Computed values

Formula  Space group  Theory  Elastic constant C33 [GPa]  Elastic constant C44 [GPa]  Polycrystalline Poisson's ratio ν (Hill average)  Longitudinal acoustic velocity (polycrystalline average) [km s⁻¹]  Speed of sound (shear waves, polycrystal) [km s⁻¹]  Debye temperature Θ_D from the average sound velocity [K]
hafnium vanadium indium carbide HfV3In2C2  P3m1  DFT-PBEsol  266.6  105.7  0.237  5.658  3.320  454.6
Hf2TiGe2  P4/mbm  DFT-r2SCAN  236.1  118.9  0.228  5.178  3.075  387.5